First-principles data

[PBEsol on HSE06 geometries] monoclinic ZrO2 (space group P21/c), N on O's site next to N on O's site, charge +1, spin 1/2, on the O site with 3 Zr at a mean 2.09 Å and the O site with 3 Zr at a mean 2.09 Å, about C1 symmetry, nucleus: Zr with 6 O at 2.06 to 2.29 Å and 1 N at 2.21 Å, 2.21 Å from the atom with the most spin: quadrupole coupling eQVzz/h of ⁹¹Zr = 20.3 MHz, net spin on the atom (in its Voronoi cell) = 0.014 electrons